- SnGeSe$_2$ [#26]: hybrid DFT (HSE06) (remark: doubtful: it includes the strain energy of another functional's geometry) energy relative to the P21/c ordering 2.756 meV/atom